alpha-Ga₅Fe₆ (001) surface, Fe-terminated, with Ga beneath and, on the other side, terminated by 2 Ga, with 2 Fe beneath by r²SCAN -> average surface energy 1.62 J m-2, isotropic part of the mean tensile surface stress 1.2 N/m
SnₓMn₁₋ₓS (x = 0.625) (No. 62), disordered solid solution by r²SCAN+rVV10 (remark: The cell didn't keep the structure that is given, since its atoms moved up to 1.2 Å from their sites and it was strained by 8%, so its values are those of a distorted form) -> average magnitude of the local Mn spin moment (atomic spheres) 4.20 Bohr magnetons
LaSe2 (P21/c), (001) surface, ending in LaSe2 over LaSe2, LaSe2, LaSe2 and LaSe, from the bulk band edges by r²SCAN+rVV10 -> electron affinity 3.92 eV
4H-SiC, C-site Cl adjacent to an interstitial H atom (Cl_C–Hᵢ) by HSE06 (remark: Cl_C–H_i(+4) may not be converged) -> transition level (4+/2+) above E_v 0.10 eV, transition level (4+/2+) below E_c 3.04 eV
ordered CdSe₀.₂₅S₀.₇₅ (No. 160), Cd-site Li (LiCd), site 3a at 0 0 0.75, in the growth that favours it most by r²SCAN+rVV10 with HSE06 band edges -> defect formation energy at mid-gap 0.34 eV
Ga₅P₃Se₃ (No. 25), P-on-Ga antisite (PGa), site 1a at 0 0 0, in the growth that favours it most by r²SCAN with HSE06 band edges (remark: further charges may be stable) -> E_f(q = 0, E_F = E_VBM) 2.08 eV, E_f(q = -1, E_F = E_VBM) 3.23 eV, E_f(q = -2, E_F = E_VBM) 4.81 eV
ordered CdTe₀.₂S₀.₈ (No. 119), vacancy on the Te sublattice (VTe) by HSE06 -> transition level (2+/0) above E_v 0.79 eV, transition level (2+/0) below E_c 0.59 eV
Ca₂SrO₃ (No. 164), Ca-site Ni (NiCa), in the growth that favours it most by r²SCAN with HSE06 band edges -> defect formation energy at mid-gap 1.23 eV